Relaxed structures from a DFT study of As on Ga's site near the interface of Al2O3 on cation-terminated In0.5Ga0.5As(001)

They can include metastable forms and reference structures, such as a clean host or a free molecule. Learned potentials proposed many of the starting structures, and made any amorphous part.

A periodic cell (Al58As49Ga27H2In28O98, charge -1, net moment 1 μB), relaxed in r2SCAN:
262
Lattice="11.849 0 0 0 11.7451 0 0.4268 0.5867 31.418" pbc="T T T"
In 6.54 5.626 0.026
In 0.469 0.114 0.066
Ga 9.107 3.134 0.105
O 7.879 10.59 0.132
Ga 2.675 3.309 0.248
In 11.438 6.6 0.276
In 6.136 0.061 0.455
Ga 2.918 9.174 0.862
Ga 8.98 9.272 0.853
As 4.391 4.742 1.509
As 7.651 1.812 1.649
As 10.264 4.71 1.664
As 7.54 7.468 1.748
As 1.684 1.669 1.828
As 1.556 7.468 1.822
As 10.553 10.776 1.883
As 4.43 10.633 2.009
In 0.051 3.214 3.131
In 5.925 3.265 3.077
Ga 9.018 0.363 3.216
Ga 3.108 6.081 3.185
Ga 8.889 6.074 3.249
In 6.006 8.963 3.29
In 0.086 9.109 3.317
Ga 3.007 0.347 3.4
As 1.693 4.638 4.627
As 7.639 10.546 4.619
As 4.463 1.799 4.716
As 10.3 1.832 4.703
As 7.521 4.625 4.684
As 4.336 7.588 4.722
As 10.303 7.568 4.673
As 1.687 10.543 4.788
In 6.031 0.241 6.14
In 0.096 6.118 6.125
Ga 8.963 9.078 6.127
In 11.871 0.296 6.155
Ga 3.035 3.217 6.157
Ga 8.916 3.219 6.18
In 5.971 6.127 6.167
Ga 3.028 9.073 6.227
As 7.585 1.727 7.642
As 1.641 1.757 7.596
As 4.378 4.67 7.638
As 10.319 4.669 7.603
As 1.651 7.596 7.639
As 7.58 7.63 7.586
As 10.305 10.535 7.617
As 4.41 10.553 7.632
Ga 8.96 6.162 9.039
Ga 2.985 0.274 9.057
Ga 8.95 0.258 9.105
In 5.98 3.202 9.114
In 11.889 3.189 9.111
Ga 3.019 6.133 9.099
In 5.997 9.073 9.104
In 11.891 9.063 9.11
As 4.328 1.738 10.516
As 7.601 4.722 10.517
As 1.62 10.569 10.546
As 10.333 1.691 10.586
As 1.629 4.694 10.552
As 10.323 7.548 10.557
As 4.4 7.579 10.554
As 7.629 10.495 10.556
In 5.965 0.244 11.903
Ga 2.968 9.041 11.948
Ga 2.973 3.215 11.995
Ga 8.961 3.236 11.965
In 11.904 6.114 12.104
In 6.027 6.153 12.068
Ga 9.061 9.062 12.053
In 11.821 11.887 12.153
As 7.394 1.908 13.275
As 4.353 10.514 13.339
As 1.596 1.789 13.463
As 4.331 4.709 13.451
As 7.658 7.599 13.545
As 1.62 7.67 13.532
As 10.323 4.603 13.573
As 10.088 10.597 13.615
Ga 3.051 0.298 14.75
In 5.983 9.154 14.838
Ga 3.02 6.178 14.914
In 11.712 9.075 14.938
In 5.908 3.27 14.952
In 11.916 3.172 15.145
Ga 8.982 6.079 15.067
As 8.374 1.094 15.509
As 1.594 10.68 16.178
As 4.506 1.509 16.298
As 4.503 7.598 16.368
As 7.421 10.756 16.363
As 7.626 4.545 16.508
As 1.78 4.72 16.468
As 10.407 7.46 16.645
As 10.53 1.613 16.782
Ga 2.89 9.069 17.392
Ga 8.823 9.131 17.515
Ga 3.115 2.946 17.618
In 6.44 6.478 17.761
In 0.621 0.42 18.127
Ga 8.9 2.892 18.079
O 1.561 7.989 18.169
In 6.091 0.43 18.267
In 0.495 6.192 18.263
O 7.394 8.206 18.366
O 1.728 2.136 18.631
O 4.393 3.347 18.943
O 7.877 1.516 18.951
H 9.425 3.906 19.14
O 2.791 10.064 19.086
O 8.784 10.176 19.145
O 3.424 6.034 19.513
O 4.368 0.71 19.61
Al 1.368 8.973 19.594
O 5.718 10.216 19.726
O 0.771 4.651 19.76
Al 4.642 4.859 19.776
O 6.122 5.865 19.778
Al 7.234 9.318 19.751
O 11.509 9.335 19.81
O 11.758 11.739 20.044
Al 1.203 2.986 20.075
Al 10.241 10.666 20.139
Al 4.057 10.79 20.144
O 11.855 6.996 20.489
Al 4.418 2.266 20.57
Al 8.061 1.485 20.755
O 11.518 2.518 20.818
O 6.318 2.211 20.917
Al 3.159 6.836 20.989
O 2.324 8.344 20.951
O 9.634 0.514 21.122
O 2.651 2.959 21.101
Al 0.522 5.54 21.242
O 7.265 8.224 21.189
Al 6.258 6.734 21.348
Al 11.048 8.365 21.339
O 4.815 4.051 21.371
O 9.653 9.588 21.449
O 8.612 3.105 21.526
Al 11.482 0.867 21.656
O 3.23 10.643 21.812
Al 10.347 3.302 21.935
Al 6.757 3.704 21.911
O 7.398 11.936 21.928
O 2.186 5.687 21.997
O 4.611 6.954 21.988
O 4.35 1.228 22.178
O 11.019 4.926 22.224
O 1.303 0.95 22.407
Al 3.129 4.102 22.434
O 6.986 5.456 22.352
O 9.94 7.41 22.47
Al 8.541 8.577 22.497
O 0.385 9.081 22.517
Al 2.203 9.27 22.471
Al 6.034 1.109 22.599
Al 9.03 11.5 22.808
Al 2.926 12.134 22.822
O 10.908 11.474 23.071
O 11.062 2.338 23.25
O 6.563 2.717 23.368
Al 10.336 6.04 23.476
O 1.659 3.768 23.612
O 2.925 8.115 23.638
O 4.212 4.769 23.697
O 8.587 9.979 23.684
Al 1.098 2.082 23.803
Al 3.855 6.577 23.79
O 7.644 7.699 23.831
Al 11.851 10.238 23.826
O 8.876 1.18 23.953
Al 7.342 5.995 24.033
O 1.829 10.341 24.086
O 9.01 5.184 24.235
O 6.208 0.473 24.374
O 2.849 1.304 24.368
O 11.8 6.374 24.439
Al 7.37 1.789 24.603
Al 1.231 5.121 24.731
O 5.311 6.816 24.749
Al 10.361 1.676 24.888
Al 8.208 8.945 25.1
Al 2.439 8.988 25.103
O 12.139 1.468 25.241
Al 5.088 4.685 25.244
O 6.852 4.806 25.248
O 11.059 9.555 25.24
O 2.677 5.951 25.259
O 6.385 9.55 25.396
O 9.505 7.569 25.56
Al 8.582 4.145 25.708
Al 11.439 7.773 25.707
O 10.276 3.357 25.781
Al 6.113 11.234 25.846
Al 3.74 1.479 25.889
Al 5.427 8.165 25.902
O 4.673 3.047 25.965
O 7.864 2.528 26.074
O 1.281 8.315 26.219
O 3.762 8.768 26.228
O 9.789 0.499 26.271
O 1.074 4.312 26.311
O 4.611 11.812 26.542
O 8.623 9.704 26.698
Al 10.319 10.507 26.698
Al 0.782 1.052 26.846
O 4.574 5.371 26.915
Al 2.661 5.114 27.022
O 2.436 1.5 27.128
Al 11.457 3.665 27.087
O 11.176 6.567 27.053
Al 9.411 6.651 27.059
O 6.604 7.478 27.089
O 12.135 11.177 27.063
O 6.983 12.052 27.202
O 8.765 5.039 27.257
Al 8.496 1.274 27.362
Al 2.632 8.1 27.604
Al 4.898 3.669 27.735
O 11.585 2.07 27.872
O 1.953 6.455 27.99
Al 7.657 8.838 28.035
Al 5.635 6.337 28.136
O 3.145 3.818 28.212
O 10.85 9.453 28.212
Al 5.446 12.106 28.35
O 4.196 7.564 28.416
O 6.082 9.713 28.445
O 4.95 2.095 28.464
O 8.848 2.661 28.539
O 6.309 4.614 28.477
Al 12.142 6.205 28.452
O 8.891 7.462 28.469
Al 0.389 10.419 28.623
Al 8.053 4.215 28.721
O 11.777 4.494 28.686
O 1.987 9.529 28.692
Al 3.117 1.963 28.764
O 9.259 12.045 28.817
O 3.743 11.907 29.148
Al 10.574 1.42 29.224
Al 5.219 8.569 29.439
Al 10.016 8.475 29.462
O 8.461 9.502 29.519
O 11.46 7.186 29.679
O 11.767 11.775 29.719
O 6.212 7.117 29.752
Al 3.049 10.48 29.766
Al 8.095 11.159 29.789
O 6.542 12.031 29.827
O 1.743 2.132 29.912
Al 0.658 3.534 30.022
O 8.35 4.748 30.433
O 10.911 2.677 30.571
O 4.201 9.386 30.59
H 4.134 3.233 30.694
O 1.507 4.653 31.064
O 10.467 8.805 31.184
O 2.15 10.783 31.244

A periodic cell (Al58As49Ga27H2In28O98), relaxed in r2SCAN:
262
Lattice="11.849 0 0 0 11.7451 0 0.4268 0.5867 31.418" pbc="T T T"
In 6.544 5.628 0.019
In 0.473 0.114 0.055
Ga 9.114 3.136 0.101
O 7.894 10.598 0.129
Ga 2.675 3.31 0.238
In 11.449 6.609 0.274
In 6.152 0.068 0.453
Ga 8.993 9.281 0.849
Ga 2.927 9.177 0.861
As 4.401 4.746 1.514
As 7.668 1.818 1.659
As 10.277 4.716 1.663
As 7.553 7.473 1.745
As 1.697 1.669 1.825
As 1.568 7.474 1.832
As 10.569 10.785 1.884
As 4.444 10.639 2.007
In 0.074 3.228 3.121
In 5.946 3.28 3.076
Ga 9.048 0.378 3.223
Ga 3.131 6.092 3.188
Ga 8.907 6.085 3.243
In 6.025 8.973 3.283
In 0.106 9.125 3.318
Ga 3.03 0.359 3.395
As 1.717 4.645 4.631
As 7.666 10.554 4.618
As 4.487 1.811 4.717
As 10.337 1.851 4.718
As 7.546 4.64 4.693
As 4.361 7.602 4.732
As 10.322 7.583 4.675
As 1.712 10.559 4.794
In 6.073 0.262 6.123
In 0.126 6.138 6.112
Ga 8.987 9.093 6.126
In 11.921 0.325 6.167
Ga 3.067 3.233 6.157
Ga 8.95 3.245 6.184
In 6.004 6.148 6.172
Ga 3.055 9.093 6.227
As 7.616 1.748 7.643
As 1.705 1.773 7.631
As 4.408 4.688 7.645
As 10.354 4.705 7.616
As 1.678 7.609 7.642
As 7.61 7.652 7.609
As 4.463 10.57 7.623
As 10.335 10.561 7.613
Ga 3.097 0.302 9.067
Ga 8.992 0.284 9.09
In 6.019 3.229 9.108
In 11.939 3.228 9.104
Ga 3.05 6.152 9.099
Ga 9.001 6.199 9.056
In 6.011 9.086 9.118
In 11.918 9.089 9.091
As 7.617 4.765 10.526
As 1.728 10.551 10.496
As 10.346 1.742 10.569
As 4.435 1.757 10.581
As 1.674 4.722 10.57
As 4.425 7.585 10.579
As 10.349 7.612 10.59
As 7.628 10.554 10.563
In 0.165 0.263 11.989
In 6.041 0.263 12.039
Ga 3.047 3.25 12
Ga 8.974 3.304 11.969
Ga 8.917 9.036 12.032
Ga 3.025 9.057 11.982
In 6.057 6.185 12.1
In 11.943 6.158 12.1
As 4.406 10.495 13.4
As 10.393 10.455 13.441
As 1.646 1.858 13.468
As 7.595 1.876 13.462
As 4.435 4.666 13.495
As 10.358 4.664 13.561
As 7.619 7.644 13.63
As 1.663 7.671 13.561
As 9.826 1.03 14.164
Ga 3.081 0.326 14.706
Ga 3.078 6.158 14.933
In 6.045 9.268 15.046
In 5.928 3.207 15.091
Ga 9.019 6.105 15.061
In 11.806 8.978 15.14
In 11.97 3.282 15.155
As 1.638 10.715 16.177
As 7.581 10.98 16.233
As 4.468 1.453 16.347
As 4.508 7.597 16.381
As 10.372 1.578 16.514
As 7.642 4.57 16.536
As 1.805 4.771 16.513
As 10.318 7.475 16.72
Ga 2.903 9.068 17.422
Ga 8.667 9.223 17.465
Ga 3.074 2.928 17.622
In 6.404 6.469 17.809
In 0.513 0.434 18.035
Ga 8.813 2.821 17.993
O 1.515 8.024 18.148
In 0.454 6.22 18.304
In 6.12 12.022 18.25
O 7.375 8.179 18.396
O 1.615 2.141 18.57
O 7.843 1.513 18.934
O 4.347 3.336 18.936
H 9.751 3.627 18.936
O 2.791 10.053 19.092
O 8.722 10.191 19.149
O 3.398 6.034 19.505
O 4.376 0.686 19.585
Al 1.354 8.99 19.597
O 5.702 10.188 19.729
O 0.737 4.644 19.753
Al 4.597 4.841 19.784
O 6.094 5.827 19.798
Al 7.221 9.288 19.782
O 11.507 9.358 19.841
O 11.657 11.787 19.936
Al 1.164 2.973 20.062
Al 10.188 10.658 20.126
Al 4.048 10.784 20.154
O 11.81 6.98 20.47
Al 4.407 2.239 20.555
Al 8.032 1.484 20.746
O 11.487 2.517 20.819
O 6.297 2.211 20.908
O 2.289 8.326 20.947
Al 3.128 6.82 20.991
O 9.599 0.504 21.121
O 2.619 2.934 21.071
Al 0.485 5.528 21.243
O 7.232 8.197 21.21
Al 11.022 8.359 21.342
O 4.774 4.028 21.37
Al 6.225 6.712 21.366
O 9.61 9.56 21.425
O 8.591 3.111 21.493
Al 11.443 0.86 21.633
O 3.206 10.623 21.804
Al 10.319 3.297 21.941
Al 6.731 3.695 21.912
O 7.369 11.929 21.918
O 2.151 5.665 21.983
O 4.577 6.933 21.988
O 4.326 1.202 22.161
O 10.987 4.92 22.229
O 1.272 0.928 22.382
Al 3.099 4.078 22.424
O 6.953 5.44 22.367
O 9.924 7.401 22.476
Al 8.519 8.558 22.506
O 0.362 9.058 22.523
Al 2.179 9.25 22.473
Al 6.008 1.095 22.603
Al 9.002 11.493 22.806
Al 2.897 12.113 22.813
O 10.888 11.449 23.034
O 11.034 2.322 23.245
O 6.543 2.702 23.363
Al 10.308 6.035 23.491
O 1.632 3.748 23.6
O 2.905 8.098 23.636
O 4.184 4.748 23.693
O 8.572 9.969 23.68
Al 1.067 2.062 23.788
Al 3.834 6.558 23.799
O 7.632 7.687 23.843
Al 11.831 10.229 23.821
O 8.856 1.17 23.949
Al 7.301 5.988 24.051
O 1.813 10.331 24.075
O 8.98 5.176 24.241
O 6.188 0.461 24.373
O 2.823 1.289 24.353
O 11.783 6.36 24.44
Al 7.35 1.777 24.605
Al 1.213 5.104 24.725
O 5.307 6.802 24.735
Al 10.337 1.67 24.893
Al 8.198 8.938 25.104
Al 2.425 8.979 25.1
O 12.117 1.444 25.229
Al 5.065 4.647 25.238
O 11.044 9.55 25.238
O 6.827 4.782 25.254
O 2.659 5.937 25.253
O 6.374 9.539 25.395
O 9.499 7.559 25.56
Al 8.563 4.134 25.71
Al 11.428 7.765 25.707
O 10.261 3.349 25.779
Al 6.095 11.221 25.847
Al 3.717 1.457 25.879
Al 5.419 8.152 25.895
O 4.653 3.02 25.963
O 7.851 2.515 26.075
O 1.269 8.308 26.218
O 3.752 8.75 26.221
O 1.061 4.297 26.306
O 9.772 12.234 26.267
O 4.591 11.796 26.538
O 8.612 9.693 26.702
Al 10.307 10.499 26.7
Al 0.762 1.042 26.839
O 4.56 5.352 26.907
Al 2.646 5.099 27.018
O 2.418 1.484 27.121
Al 11.443 3.66 27.086
Al 9.401 6.64 27.059
O 11.165 6.557 27.053
O 6.593 7.465 27.085
O 12.119 11.168 27.063
O 6.966 12.042 27.201
O 8.753 5.028 27.258
Al 8.482 1.261 27.361
Al 2.622 8.089 27.601
Al 4.885 3.654 27.733
O 11.572 2.063 27.868
O 1.943 6.444 27.986
Al 7.648 8.826 28.038
Al 5.623 6.322 28.13
O 3.13 3.802 28.207
O 10.839 9.443 28.214
O 4.186 7.552 28.413
O 6.075 9.703 28.447
Al 5.435 12.094 28.352
O 4.939 2.083 28.467
O 8.841 2.648 28.544
O 6.297 4.601 28.476
Al 12.133 6.198 28.451
O 8.883 7.452 28.471
Al 12.226 10.412 28.623
Al 8.042 4.203 28.722
O 11.769 4.487 28.685
O 1.974 9.518 28.693
Al 3.105 1.946 28.754
O 9.251 12.031 28.811
O 3.731 11.893 29.144
Al 10.558 1.417 29.22
Al 5.209 8.557 29.436
Al 10.009 8.466 29.463
O 8.45 9.487 29.528
O 6.204 7.106 29.748
O 11.452 7.175 29.683
O 11.757 11.772 29.719
Al 3.039 10.467 29.764
Al 8.089 11.147 29.787
O 6.536 12.021 29.83
O 1.743 2.127 29.916
Al 0.656 3.53 30.018
O 8.347 4.741 30.435
O 10.908 2.674 30.571
O 4.193 9.375 30.589
H 4.148 3.252 30.691
O 1.504 4.649 31.064
O 10.477 8.811 31.182
O 2.15 10.779 31.248

A periodic cell (Al58As49Ga27H2In28O98), relaxed in r2SCAN:
262
Lattice="11.849 0 0 0 11.7451 0 0.4268 0.5867 31.418" pbc="T T T"
In 6.543 5.626 0.02
In 0.475 0.109 0.061
Ga 9.111 3.132 0.102
O 7.897 10.593 0.13
Ga 2.678 3.305 0.24
In 11.446 6.603 0.274
In 6.151 0.059 0.457
Ga 2.928 9.168 0.861
Ga 8.993 9.273 0.852
As 4.402 4.737 1.512
As 7.669 1.806 1.659
As 10.278 4.708 1.662
As 7.555 7.464 1.746
As 1.699 1.663 1.825
As 1.568 7.462 1.828
As 10.569 10.773 1.888
As 4.445 10.626 2.009
In 0.071 3.214 3.123
In 5.943 3.265 3.075
Ga 9.043 0.359 3.226
Ga 3.127 6.077 3.188
Ga 8.906 6.072 3.245
In 6.024 8.959 3.286
In 0.106 9.108 3.32
Ga 3.027 0.345 3.396
As 1.714 4.63 4.634
As 7.662 10.534 4.628
As 4.485 1.795 4.717
As 10.334 1.83 4.713
As 7.543 4.624 4.689
As 4.36 7.586 4.729
As 10.322 7.566 4.678
As 1.711 10.542 4.793
In 6.057 0.239 6.132
In 0.12 6.117 6.12
Ga 8.987 9.07 6.136
In 11.912 0.3 6.168
Ga 3.063 3.212 6.159
Ga 8.944 3.219 6.176
In 6 6.129 6.169
Ga 3.055 9.075 6.227
As 1.697 1.748 7.629
As 7.612 1.725 7.639
As 4.408 4.668 7.644
As 10.347 4.665 7.61
As 1.678 7.593 7.639
As 7.611 7.616 7.612
As 10.328 10.544 7.621
As 4.443 10.553 7.639
Ga 3.053 0.269 9.092
Ga 8.975 0.266 9.104
In 6.014 3.199 9.104
In 11.925 3.188 9.105
Ga 3.05 6.134 9.092
Ga 8.994 6.142 9.059
In 6.027 9.079 9.108
In 11.921 9.069 9.093
As 1.655 10.562 10.546
As 4.42 1.734 10.575
As 10.372 1.689 10.592
As 1.665 4.692 10.55
As 7.63 4.686 10.553
As 4.431 7.579 10.556
As 10.354 7.56 10.553
As 7.66 10.503 10.569
Ga 3 9.041 11.941
In 6.055 0.236 11.993
Ga 3.006 3.211 11.986
Ga 9.054 3.246 11.992
Ga 9.089 9.064 12.046
In 11.952 6.142 12.077
In 6.058 6.157 12.06
In 11.849 11.867 12.143
As 1.616 1.789 13.443
As 7.539 1.897 13.431
As 4.348 4.719 13.44
As 4.363 10.524 13.351
As 7.677 7.606 13.543
As 1.651 7.68 13.536
As 10.352 4.673 13.565
As 10.11 10.593 13.609
Ga 3.064 0.318 14.752
In 5.979 9.137 14.821
Ga 3.028 6.174 14.921
In 11.717 9.061 14.927
In 5.889 3.317 14.985
In 11.943 3.223 15.067
Ga 8.987 6.105 15.08
As 8.192 1.206 15.729
As 1.586 10.694 16.156
As 4.505 1.514 16.316
As 4.49 7.616 16.375
As 7.444 10.73 16.353
As 7.615 4.595 16.536
As 1.772 4.725 16.473
As 10.436 1.674 16.653
As 10.424 7.462 16.654
Ga 2.876 9.09 17.397
Ga 8.85 9.119 17.54
Ga 3.079 2.938 17.62
In 6.406 6.508 17.784
In 0.571 0.393 18.09
Ga 8.878 2.95 18.105
O 1.544 8.009 18.159
In 6.079 0.429 18.299
In 0.504 6.2 18.283
O 7.386 8.232 18.359
O 1.629 2.143 18.578
O 7.879 1.543 18.948
O 4.353 3.349 18.936
H 9.515 3.909 19.144
O 2.779 10.073 19.083
O 8.776 10.197 19.134
O 3.395 6.039 19.504
O 4.334 0.72 19.6
Al 1.358 8.976 19.599
O 5.718 10.256 19.701
O 0.743 4.651 19.756
Al 4.609 4.86 19.774
O 6.093 5.866 19.779
Al 7.229 9.335 19.757
O 11.509 9.361 19.822
O 11.704 11.785 19.995
Al 1.166 2.981 20.064
Al 10.222 10.68 20.145
Al 4.039 10.803 20.146
O 11.844 7.002 20.474
Al 4.394 2.268 20.576
Al 8.043 1.493 20.764
O 11.484 2.53 20.814
O 6.297 2.215 20.905
O 2.315 8.344 20.947
Al 3.137 6.83 20.991
O 9.61 0.515 21.128
O 2.621 2.953 21.079
Al 0.493 5.542 21.244
O 7.238 8.23 21.182
Al 11.034 8.369 21.339
O 4.784 4.046 21.364
Al 6.236 6.735 21.354
O 9.628 9.577 21.428
O 8.59 3.113 21.521
Al 11.453 0.885 21.664
O 3.219 10.639 21.804
Al 10.323 3.313 21.944
Al 6.734 3.704 21.914
O 7.374 11.936 21.921
O 2.16 5.679 21.986
O 4.589 6.946 21.984
O 4.328 1.222 22.172
O 10.993 4.935 22.228
O 1.285 0.947 22.395
Al 3.1 4.097 22.429
O 6.959 5.455 22.353
O 9.929 7.413 22.465
Al 8.526 8.574 22.494
O 0.375 9.078 22.514
Al 2.193 9.264 22.471
Al 6.011 1.101 22.607
Al 9.01 11.502 22.814
Al 2.905 12.122 22.824
O 10.893 11.463 23.053
O 11.044 2.324 23.238
O 6.541 2.709 23.363
Al 10.31 6.05 23.489
O 1.638 3.762 23.604
O 2.915 8.11 23.634
O 4.194 4.758 23.692
O 8.577 9.977 23.676
Al 1.086 2.075 23.802
Al 3.844 6.569 23.802
O 7.638 7.698 23.824
Al 11.841 10.237 23.823
O 8.859 1.183 23.949
Al 7.298 6.001 24.043
O 1.825 10.342 24.075
O 8.982 5.186 24.233
O 6.193 0.466 24.373
O 2.831 1.298 24.365
O 11.788 6.374 24.436
Al 7.351 1.787 24.606
Al 1.217 5.12 24.728
O 5.321 6.816 24.728
Al 10.343 1.676 24.892
Al 8.203 8.943 25.097
Al 2.434 8.987 25.101
O 12.123 1.46 25.235
Al 5.072 4.644 25.238
O 6.832 4.788 25.244
O 11.05 9.554 25.235
O 2.667 5.949 25.251
O 6.382 9.544 25.39
O 9.501 7.563 25.551
Al 8.567 4.143 25.704
Al 11.435 7.773 25.707
O 10.267 3.358 25.773
Al 6.104 11.225 25.848
Al 3.726 1.459 25.889
Al 5.426 8.159 25.896
O 4.663 3.021 25.963
O 7.856 2.524 26.073
O 1.276 8.316 26.215
O 3.759 8.756 26.219
O 9.777 0.495 26.265
O 1.067 4.306 26.306
O 4.598 11.795 26.54
O 8.618 9.697 26.695
Al 10.312 10.504 26.699
Al 0.769 1.047 26.843
O 4.567 5.355 26.9
Al 2.653 5.105 27.02
O 11.17 6.563 27.049
O 2.424 1.487 27.126
Al 11.448 3.663 27.084
Al 9.405 6.647 27.054
O 6.601 7.468 27.08
O 12.124 11.172 27.06
O 6.973 12.048 27.199
O 8.756 5.035 27.253
Al 8.488 1.269 27.362
Al 2.628 8.093 27.6
Al 4.891 3.657 27.735
O 11.575 2.067 27.866
O 1.947 6.449 27.983
Al 7.654 8.832 28.034
Al 5.63 6.326 28.127
O 3.138 3.807 28.207
O 10.845 9.446 28.209
Al 12.136 6.201 28.449
O 4.193 7.553 28.407
O 6.076 9.705 28.438
Al 5.442 12.094 28.354
O 4.944 2.083 28.464
O 8.841 2.655 28.538
O 6.301 4.606 28.472
O 8.888 7.458 28.465
Al 12.233 10.413 28.62
Al 8.047 4.209 28.72
O 11.774 4.49 28.683
O 1.982 9.521 28.689
Al 3.111 1.95 28.761
O 9.259 12.037 28.811
O 3.738 11.896 29.148
Al 10.571 1.414 29.223
Al 5.215 8.559 29.432
Al 10.013 8.469 29.46
O 8.456 9.494 29.52
O 6.211 7.109 29.744
O 11.456 7.179 29.679
O 11.766 11.771 29.717
Al 3.045 10.469 29.765
Al 8.099 11.152 29.789
O 6.543 12.021 29.83
O 1.742 2.127 29.914
Al 0.657 3.531 30.019
O 8.348 4.741 30.434
O 10.91 2.674 30.569
O 4.198 9.374 30.586
H 4.143 3.242 30.687
O 1.508 4.648 31.064
O 10.475 8.807 31.18
O 2.153 10.774 31.248
